First-principles data

orthorhombic RbNa<sub>2</sub>CuCl<sub>4</sub> in Cmcm, element: Cu by DFT-PBEsol => PBEsol ω<sub>min</sub> over optical phonons at Γ and cell-doubling phonons -26 cm^-1
tetragonal BaMg<sub>4</sub>Cd<sub>4</sub> in I4/mmm by r2SCAN+rVV10 => density ρ 5.03 g/cm3, energy above the lowest-energy combination of other phases 20 meV/atom, cohesive energy (E<sub>coh</sub>) 1.83 eV/atom, DOS(E<sub>F</sub>) 0.39 per eV per atom
orthorhombic LiBaYO<sub>3</sub> in Cmcm, temperature: 300 by r2SCAN+rVV10 => mean free path above which phonons carry half of the heat at 300 K (Boltzmann transport, r²SCAN) 9.9 nm
orthorhombic ZnBe<sub>2</sub>Se<sub>3</sub> in Imm2 by DFT-HSE06 => calculated band-gap energy 3.39 eV
cubic KCaCoH<sub>6</sub> in F-43m by r2SCAN, of the electrons alone, at long wavelengths => refractive index (RI) 1.867, optical birefringence 0.000
orthorhombic SrMgSi in Pnma by DFT-r2SCAN => density ρ 3.05 g/cm3, energy above the lowest-energy combination of other phases 12 meV/atom, cohesive energy (E<sub>coh</sub>) 3.19 eV/atom
tetragonal BaCaPb in P4/nmm by DFT-r2SCAN => heat of formation -0.78 eV/atom
HgLi2SBr2 in Cmc21 by G0W0 from r2SCAN (with r2SCAN's spin-orbit coupling added) => calculated G0W0+SOC direct band gap 5.57 eV, calculated G₀W₀+SOC gap difference E<sub>g</sub>(direct) − E<sub>g</sub>(fundamental) 0.08 eV
RhPd4InSe in P4/mmm by DFT-r2SCAN => density ρ 10.50 g/cm3, cohesive energy (E<sub>coh</sub>) 4.17 eV/atom, DOS(E<sub>F</sub>) 0.285 per eV per atom
trigonal AgYTe<sub>2</sub> in P3m1 by r2SCAN+rVV10 => net magnetic moment μ 0.00 μB/atom
monoclinic LiCuO<sub>2</sub> in C2/m, no spin by r2SCAN+U => heat of formation -1.33 eV/atom
monoclinic GeWO<sub>4</sub> in Cc by r2SCAN+D4 with independent particles and r2SCAN+D4's gap => IPA optical dielectric constant 6.54, spread in the absorption edge across light polarizations 0.29 eV
orthorhombic InAl<sub>2</sub>N<sub>3</sub> in Cmc2<sub>1</sub> by r2SCAN+rVV10 => electron density-of-states effective mass 0.28 m₀, lightest principal electron mass 0.28 m₀, effective electron mass m<sub>n</sub>* in the direction of largest mass 0.29 m₀, splitting between the lowest and next conduction bands at the conduction band minimum 2.39 eV, valence-band DOS effective mass 2.10 m₀, lowest hole effective mass in any crystal direction 0.86 m₀
rhombohedral AgTi<sub>2</sub>(AsO<sub>4</sub>)<sub>3</sub> in R-3c by r2SCAN with independent particles and HSE06's gap, where absorption reaches 1 per μm => threshold energy hν for an absorption coefficient of 1 per micron 3.62 eV
trigonal Pt<sub>2</sub>InSb in P-3m1 by DFT-r2SCAN => resistivity ρ at 300 K 14.5 micro-ohm cm
rhombohedral Pb<sub>4</sub>Ta<sub>2</sub>TeSe<sub>3</sub> in R3m by r2SCAN+rVV10 => density ρ 9.87 g/cm3, energy above the lowest-energy combination of other phases 77 meV/atom, cohesive energy (E<sub>coh</sub>) 4.45 eV/atom, DOS(E<sub>F</sub>) 0.53 per eV per atom
orthorhombic Na<sub>5</sub>Pb<sub>2</sub>H in Immm by DFT-r2SCAN => heat of formation -0.19 eV/atom
YNiBC in P4/nmm by DFT-r2SCAN => net magnetic moment μ 0.00 μB/atom
orthorhombic Ca<sub>2</sub>SnO<sub>4</sub> (calcium orthostannate) in Pbam by DFT-HSE06 => static dielectric constant ε<sub>0</sub> 11.9
Nb2Se3S3 in Pm by rev-vdW-DF2 => heat of formation -0.79 eV/atom
tetragonal Nb<sub>4</sub>NiGa in P4/mcc by DFT-r2SCAN => calculated band-gap energy 0.00 eV
elpasolite K<sub>2</sub>NaAlH<sub>6</sub> by r2SCAN+rVV10 => atomic volume 12.8 A^3/atom
orthorhombic CaLaO(BO<sub>3</sub>) in Pnma by DFT-HSE06 => calculated minimum direct band gap 5.49 eV
rhombohedral ScInS<sub>3</sub> in R-3 by r2SCAN+rVV10 => heat of formation -1.46 eV/atom